| Crystal | Space group | System | Functional | Shift of the outer Ba atoms toward the vacuum, relative to the slab midplane [Å] | Shift of the outer Sr atoms toward the vacuum, relative to the slab midplane [Å] | Shift of the outer O atoms toward the vacuum, relative to the slab midplane [Å] |
|---|---|---|---|---|---|---|
| Sr$_{2}$BaO$_{3}$(010) surface | Immm, no. 71 | outermost layer Sr2BaO3, subsurface Sr2BaO3 | r2SCAN meta-GGA | 0.06 | -0.08 | -0.12 |